Simulation summary

Q: What does r²SCAN-D4//ωB97X-D3(BJ) give for the gas-phase dissociative ionization e⁻ + Mo(C2Me2)(CO)5 → Mo(CO)5⁺ + MeC≡CMe + 2 e⁻ (C2Me2: 2-butyne) (remark: not checked against measurements)?
A: The thermodynamic threshold energy at 0 K is 9.62 eV.

Task: estimate the CCSD(T)//ωB97X-D3(BJ) result for the gas-phase ion-pair formation e⁻ + Ru(allyl)(CO)2 → Ru(CO)2⁺ + allyl⁻ + e⁻ (remark: not checked against measurements).
Answer: thermodynamic threshold energy at 0 K 10.28 eV